DFT results

At the r2SCAN level, ordered Zr6IrTe1.5Se0.5 [No. 174] shows a mass density of 8.379 g/cm^3, an average nearest-neighbor distance ⟨d_NN⟩ of 2.822 Å, an a-axis lattice constant of 7.760 Å, a cell length c of 7.377 Å, a mean interatomic distance between tellurium and its 9 nearest neighbouring atoms of 2.997 Å and a mean interatomic distance between selenium and its 9 nearest neighbouring atoms of 2.925 Å. According to PBEsol, K6ZnCdH10 [I-42m] has a mass density of 2.225 g/cm^3, an average nearest-neighbor distance ⟨d_NN⟩ of 2.155 Å, an a-axis lattice constant of 7.466 Å, a cell length c of 11.31 Å, a mean interatomic distance between zinc and its 4 nearest neighbouring atoms of 1.652 Å and a mean interatomic distance between cadmium and its 4 nearest neighbouring atoms of 1.805 Å. At the r2SCAN level, InAlSeS [Cm] shows a mass density of 3.814 g/cm^3, an average nearest-neighbor distance ⟨d_NN⟩ of 2.414 Å, an a-axis lattice constant of 10.98 Å, a b-axis lattice constant of 5.875 Å, a cell length c of 6.831 Å and a lattice angle β of the conventional cell of 92.64 degrees. At the r2SCAN level, Rb2NiBi2 [No. 63] shows a mass density of 5.958 g/cm^3, an average nearest-neighbor distance ⟨d_NN⟩ of 2.991 Å, an a-axis lattice constant of 7.611 Å, a b-axis lattice constant of 14.67 Å, a cell length c of 6.467 Å and a mean interatomic distance between rubidium and its 2 nearest neighbouring atoms of 3.558 Å. According to r2SCAN, ordered Y2PTe0.5Se0.5 [No. 12] has a mass density of 5.217 g/cm^3, an average nearest-neighbor distance ⟨d_NN⟩ of 2.842 Å, an a-axis lattice constant of 28.68 Å, a b-axis lattice constant of 4.062 Å, a cell length c of 7.035 Å and a lattice angle β of the conventional cell of 104.2 degrees. At the r2SCAN level, PtBr3 [No. 15] shows a mass density of 6.431 g/cm^3, an average nearest-neighbor distance ⟨d_NN⟩ of 2.466 Å, an a-axis lattice constant of 6.508 Å, a b-axis lattice constant of 11.29 Å, a cell length c of 12.48 Å and a lattice angle β of the conventional cell of 101.6 degrees. Measurements on PtBr3 (R-3) find a density of 6.504 g/cm³. At the HSE06 level, BeZn3SeS3 [R3m] shows a mass density of 4.121 g/cm^3, an average nearest-neighbor distance ⟨d_NN⟩ of 2.235 Å, an a-axis lattice constant of 7.555 Å, a cell length c of 9.301 Å, a mean interatomic distance between selenium and its 4 nearest neighbouring atoms of 2.380 Å and a mean interatomic distance between sulfur and its 4 nearest neighbouring atoms of 2.301 Å. According to PBEsol, Ni4Fe4CoPd5 [No. 6] has a mass density of 10.04 g/cm^3, an average nearest-neighbor distance ⟨d_NN⟩ of 2.511 Å, an a-axis lattice constant of 4.523 Å, a b-axis lattice constant of 2.618 Å, a cell length c of 14.74 Å and a lattice angle β of the conventional cell of 96.11 degrees.